Calculated properties

PBEsol run on AuGaSe2 in P-4m2 finished: lowest optical phonon at the zone centre (negative if imaginary) = -28.41 cm⁻¹
MACE-MPA-0 (machine-learned potential) run on Ni3Ir3Mo4 in P3m1 finished: lowest optical phonon at the zone centre (negative if imaginary) = -41.42 cm⁻¹
MACE-MPA-0 (machine-learned potential) run on Co2RhIr3W4 in C2 finished: lowest optical phonon at the zone centre (negative if imaginary) = 70.17 cm⁻¹
PBEsol run on Pb2CdMgCs4 in C2/m finished: lowest optical phonon at the zone centre (negative if imaginary) = 29.47 cm⁻¹
PBEsol run on In2BiTe in R-3m finished: lowest optical phonon at the zone centre (negative if imaginary) = 69.43 cm⁻¹
rVV10 run on IrAg2Cl6 in R-3 finished: lowest optical phonon at the zone centre (negative if imaginary) = 29.66 cm⁻¹
PET-MAD-S 1.6 (machine-learned potential) run on LaAg3As2 in P-3m1 finished: lowest optical phonon at the zone centre (negative if imaginary) = 67.18 cm⁻¹
PET-OMat-S (machine-learned potential) run on Sn2NiP3 in Cm finished: lowest optical phonon at the zone centre (negative if imaginary) = 50.58 cm⁻¹
MACE-MPA-0 (machine-learned potential) run on Mn4NbV3 in Pmmm finished: lowest optical phonon at the zone centre (negative if imaginary) = 116.0 cm⁻¹
MACE-MPA-0 (machine-learned potential) run on Pb2HfSrO6 in F-43m finished: lowest optical phonon at the zone centre (negative if imaginary) = -186.7 cm⁻¹
Stillinger-Weber (force field) run on Cd3Hg2SSe4 in R3m finished: lowest optical phonon at the zone centre (negative if imaginary) = 33.77 cm⁻¹
SevenNet-0 (machine-learned potential) run on RhFe4Ti5 in P4/mmm finished: lowest optical phonon at the zone centre (negative if imaginary) = 34.55 cm⁻¹
MACE-MPA-0 (machine-learned potential) run on Mn3B in Pnma finished: lowest optical phonon at the zone centre (negative if imaginary) = 126.8 cm⁻¹
MACE-MPA-0 (machine-learned potential) run on LaScO3 in P3m1 finished: lowest optical phonon at the zone centre (negative if imaginary) = 116.4 cm⁻¹
r2SCAN run on Ti2ReIr2CoAl2 in P-4m2 finished: lowest optical phonon at the zone centre (negative if imaginary) = 123.6 cm⁻¹
MACE-MPA-0 (machine-learned potential) run on TiMg2S4 in P-3m1 finished: lowest optical phonon at the zone centre (negative if imaginary) = 77.01 cm⁻¹
PET-OMAD-S (machine-learned potential) run on MgLi2SnS4 in I-42m finished: lowest optical phonon at the zone centre (negative if imaginary) = 105.4 cm⁻¹
SevenNet-l3i5 (machine-learned potential) run on Al3CoNb2 in R-3m finished: lowest optical phonon at the zone centre (negative if imaginary) = 100.5 cm⁻¹
PET-OMAD-S (machine-learned potential) run on In7AsSb6 in I-4m2 finished: lowest optical phonon at the zone centre (negative if imaginary) = 28.81 cm⁻¹
r2SCAN run on MgIn3 in Pm-3m finished: lowest optical phonon at the zone centre (negative if imaginary) = 61.36 cm⁻¹
PET-MAD-S 1.6 (machine-learned potential) run on Pd2TaMg in Cmmm finished: lowest optical phonon at the zone centre (negative if imaginary) = 67.37 cm⁻¹
SevenNet-0 (machine-learned potential) run on In4ZnP4Se in R3m finished: lowest optical phonon at the zone centre (negative if imaginary) = 38.72 cm⁻¹
HSE06 run on TiPo in P63/mmc finished: lowest optical phonon at the zone centre (negative if imaginary) = 94.89 cm⁻¹
MACE-MPA-0 (machine-learned potential) run on Zn7Se6Te in R3m finished: lowest optical phonon at the zone centre (negative if imaginary) = 25.22 cm⁻¹
PET-OMAD-S (machine-learned potential) run on CaSc2CSn in P4/mmm finished: lowest optical phonon at the zone centre (negative if imaginary) = 109.0 cm⁻¹
PET-OMat-S (machine-learned potential) run on GaNiMg in I4mm finished: lowest optical phonon at the zone centre (negative if imaginary) = 164.2 cm⁻¹
PET-OMat-S (machine-learned potential) run on V2Ta3CN4 in P3m1 finished: lowest optical phonon at the zone centre (negative if imaginary) = 74.63 cm⁻¹
PET-OMat-S (machine-learned potential) run on Au2PdMg4 in R-3m finished: lowest optical phonon at the zone centre (negative if imaginary) = 56.46 cm⁻¹
PBEsol run on YBaSe2F in P4/mmm finished: lowest optical phonon at the zone centre (negative if imaginary) = 40.47 cm⁻¹, mean electronic relative permittivity = 5.851, long-wavelength refractive index (mean over directions) = 2.419
PBEsol run on Sb6MoO12 in R-3 finished: lowest optical phonon at the zone centre (negative if imaginary) = 64.93 cm⁻¹, mean electronic relative permittivity = 6.714, long-wavelength refractive index (mean over directions) = 2.591
PBEsol run on SnNiFe in F-43m finished: lowest optical phonon at the zone centre (negative if imaginary) = 177.4 cm⁻¹
PBEsol run on CdLi2Si in Fm-3m finished: lowest optical phonon at the zone centre (negative if imaginary) = 126.4 cm⁻¹